Calculated properties

Calculations on the nitrogen-gold pair (N_Si–Au_Si) in silicon (Si) (net spin moment: 1 μB for charge +1, 2 μB for charge 0) with DD-r2SCAN (remark: the spin is unsure; such values missed their lab check) yield an emission width at 0 K (electron capture at charge +1) of 0.11 eV.